Within r²SCAN, the (01-12) facet of Sc8C3OS4 (R-3m) is found to have a surface energy of 0.9 J/m².
Within r²SCAN, SrMgBi2 (I4/mmm) is found to have a bulk modulus of 34 GPa.
Within HSE06, of the electrons alone, at long wavelengths, Al2Te4O11 (P2_1/c) is found to have a birefringence of 0.043 and a refractive index of 1.908.
fergusonite lutetium niobate (C2/c) was studied in r²SCAN, where its net magnetic moment equals 0.0 μB per atom.